According to GGA-PBEsol, an NbOI2-type monolayer of NbOCl2 (at -2% strain along the metal-oxygen chain axis with the other axis held, in a form with no polar shift, on the polar form's lattice) (remark: not checked against measurements; it has no polar well) has a ΔE relative to the polar phase of 0.0 meV per 8-atom cell.
At the r2SCAN+rVV10 level, ML TiOBr<sub>2</sub> (structure type: NbOI<sub>2</sub>) (in a form with the cell's two metals shifted opposite ways, on its own relaxed lattice) (remark: not checked against measurements) shows a ΔE relative to the polar phase of 2.02 meV per 8-atom cell.
At the r2SCAN meta-GGA level, an NbOI2-type monolayer of NbOFCl (F above, Cl below) (in a form with no polar shift, on its own relaxed lattice) (remark: not checked against measurements) shows a ΔE relative to the polar phase of 11.24 meV per 8-atom cell.
According to GGA-PBEsol, ML HfOF<sub>2</sub> (structure type: NbOI<sub>2</sub>) (in a form with no polar shift, on the polar form's lattice) (remark: not checked against measurements; it has no polar well) has a ΔE relative to the polar phase of 0.0 meV per 8-atom cell.